{"compound": "Ge1 Ru1 Te1", "space_group": "P21/c, #14", "method": "r2SCAN meta-GGA", "root-mean-square displacement of germanium atoms along a at 298 K [Å]": 0.070, "√⟨u_b²⟩ of Ge at 298 K [Å]": 0.069, "rms displacement of Ge along c at 298 K [Å]": 0.072, "root-mean-square displacement of ruthenium atoms along a at 298 K [Å]": 0.056, "√⟨u_b²⟩ of Ru at 298 K [Å]": 0.056, "rms displacement of Ru along c at 298 K [Å]": 0.058}
{"compound": "potassium tetrathiomolybdate", "space_group": "Pnma, #62", "method": "r2SCAN+rVV10", "root-mean-square displacement of potassium atoms along a at 298 K [Å]": 0.160, "√⟨u_b²⟩ of K at 298 K [Å]": 0.184, "rms displacement of K along c at 298 K [Å]": 0.180, "root-mean-square displacement of molybdenum atoms along a at 298 K [Å]": 0.126, "√⟨u_b²⟩ of Mo at 298 K [Å]": 0.122, "rms displacement of Mo along c at 298 K [Å]": 0.122}